{"formula": "interstitial oxygen just below the silicon-terminated (10-12) surface of NbSi₂", "case": "the most weakly bound atom of an adsorbed layer of 9.8 O atoms/nm² (10 per cell), with the others left on the surface, most stable site up to 2.15 Å deep", "xc": "r2SCAN+rVV10 on rescaled rev-vdW-DF2 geometries", "remark": "the same calculation in rev-vdW-DF2 missed its lab check on pure metals; the layer reconstructs the surface, and other reconstructions may be lower; metastable, as a structure with another adatom moved lies lower; reference state: metastable, as a structure with one of the layer's atoms under the surface lies lower", "energy relative to O on the surface [eV]": 0.20}
{"formula": "interstitial oxygen just below the aluminum-terminated (100) surface of RuAl", "case": "the most weakly bound atom of an adsorbed layer of 5.6 O atoms/nm² (4 per cell), with the others left on the surface, most stable site up to 2.15 Å deep", "xc": "RPBE on rescaled rev-vdW-DF2 geometries", "remark": "the same calculation in rev-vdW-DF2 missed its lab check on pure metals; metastable, as a structure with another adatom moved lies lower", "energy relative to O on the surface [eV]": 2.92}